| formula | symmetry | case | functional | remark | result | experimental value |
|---|---|---|---|---|---|---|
| AlVO3 | P21/m | at 300 K | r2SCAN+U | - | lattice thermal conductivity along the a axis within a single 100 nm grain 12 W/m-K; single-grain lattice thermal conductivity κl (b axis, 100 nm grain) 20 W/m-K; lattice thermal conductivity κL of an individual 100 nm crystallite along the c axis 11 W/m-K | - |
| YMgScS4 | Imma | holes | r2SCAN + SOC | - | 300 K Seebeck coefficient when doped to 1e+18 carriers per cubic centimeter 571 μV/K; 300 K Seebeck coefficient when doped to 1e+19 carriers per cubic centimeter 376 μV/K; 300 K Seebeck coefficient when doped to 1e+20 carriers per cubic centimeter 198 μV/K; 300 K Seebeck coefficient when doped to 1e+21 carriers per cubic centimeter 80 μV/K | - |
| BaGeOF4 | Pbcm | n-type carriers | r2SCAN + SOC | - | 600 K Seebeck coefficient when doped to 1e+18 carriers per cubic centimeter -514 μV/K; 600 K Seebeck coefficient when doped to 1e+19 carriers per cubic centimeter -318 μV/K; 600 K Seebeck coefficient when doped to 1e+20 carriers per cubic centimeter -140 μV/K | - |
| PrB3O6 (praseodymium metaborate) | C2/c | at 600 K | DFT-r2SCAN | - | 50% thermal conductivity accumulation frequency 102 1/cm; 90% thermal conductivity accumulation frequency 768 1/cm | - |
| Zn2Sr2O2TeS | P3m1 | n-type carriers | HSE06 + SOC | - | peak τ-scaled power factor σS²/τ at 300 K 2.6 ×10¹⁰ W/(m K² s); peak τ-scaled power factor σS²/τ at 600 K 7.4 ×10¹⁰ W/(m K² s); peak τ-scaled power factor σS²/τ at 900 K 12 ×10¹⁰ W/(m K² s) | - |
| B19 MoIr | Pmma | - | DFT-r2SCAN | - | relative increase in electrical resistivity with temperature at 300 K 0.37 % per K; electrical resistivity at 77 K 1.5 micro-ohm cm; ρ_wire (8 nm, 300 K, best of three axes) 18 micro-ohm cm; electronic mean free path λ at T = 300 K weighted by contribution to the current 7.2 nm; Drude lifetime τD at T = 300 K 8.7 fs; electron thermal conductivity ke at 300 K (WF law) 64 W/m-K | - |
| ZnO | F-43m | Zn 2p core level, reference: zinc, in space group 194 | DFT-r2SCAN | - | electron binding energy with the valence band edge Ev taken as zero 1019.91 eV; ΔBE -1.89 eV; initial-state shift -3.89 eV; final-state screening contribution to the chemical shift 2.00 eV | - |
| Cs2NaMnF6 | C2/m | - | r2SCAN+U | without LO-TO splitting | top zone-centre optical mode 579 1/cm | - |
| ScBiS3 | P21/m | - | r2SCAN+rVV10 | - | max. phonon frequency 380 1/cm; maximum ωLO(Γ) 380 1/cm; average phonon frequency 189 1/cm; Debye temperature from the mean phonon frequency 363 K; max. phononic bandgap width 0 1/cm; phonon zero-point energy EZP 35.2 meV per atom | - |
| Sn2AgLi2 | I41/amd | - | DFT-r2SCAN | - | plasma frequency 4.5 eV; rms Fermi velocity √⟨v_F²⟩ 0.84 ×10⁶ m/s; sum of the spin-up and spin-down DOS at the Fermi energy 0.23 per eV per atom; electron-phonon interaction constant λel-ph 0.30; λtr 0.29; median phonon energy weighted by α_tr²F(ω)/ω 16 meV | - |
| ZnSe (zinc monoselenide) | R3m | at 300 K | DFT-r2SCAN | - | phonon thermal conductivity 15 W/m-K; lattice contribution to thermal conductivity in the isotopically pure limit 16 W/m-K; phonon thermal conductivity κph in grains of size 100 nm 7.1 W/m-K; thermal diffusivity α (lattice only) 8.8 mm²/s; constant-volume heat capacity 1.73 MJ/(m³ K); anharmonic linewidth/frequency (heat-capacity-weighted, %) 0.92 | ZnSe (F-43m): thermal conductivity 18 W/(m K) (300 K, CVD material) |
| BiSrO3 | R3 | p-type carriers | HSE06 + SOC | The holes are so heavy that they may hop rather than move in bands, which the calculation assumes | 900 K Seebeck coefficient when doped to 1e+18 carriers per cubic centimeter 850 μV/K; 900 K Seebeck coefficient when doped to 1e+19 carriers per cubic centimeter 652 μV/K; 900 K Seebeck coefficient when doped to 1e+20 carriers per cubic centimeter 453 μV/K; 900 K Seebeck coefficient when doped to 1e+21 carriers per cubic centimeter 251 μV/K | - |